DFT results

Task: estimate the r²SCAN result for Pd on Zn's site in MgZn3Se4 (P-43m) (an ordered alloy).
Answer: Bader charge on Pd for defect charge state q = 0 0.30 e and Bader charge on Pd for defect charge state q = -1 0.14 e

Q: What does r²SCAN give for the Pd(i) defect in InN?
A: The Bader charge on Pd for defect charge state q = +1 is 0.03 e.